Calculated properties

| crystal | system | theory | remark | zero-point energy correction to the forward activation energy, with hydrogen [eV] | ZPE correction to the forward barrier (D) [eV] | ZPE correction to the reverse activation energy (H) [eV] | ΔZPE of the reverse barrier with deuterium [eV] | ZPE correction to ΔE_rxn with ordinary hydrogen (protium) [eV] | zero-point energy correction to the reaction energy, with deuterium [eV] |
|---|---|---|---|---|---|---|---|---|---|
| O vacancy near the interface of SiO2 on the polar faces of 4H-SiC | 3.1 Å into the amorphous SiO2 from interface 1, the Si face, (0001), of 4H-SiC against SiO2, total charge 0, reaction: Si-Si + H2O → Si-OH + H-Si | r²SCAN | one path at one site in one model; a route with other bond changes is lower; more than one step, with one saddle converged; only H's modes are counted; not checked against measurements | -0.149 | -0.106 | -0.088 | -0.062 | -0.061 | -0.043 |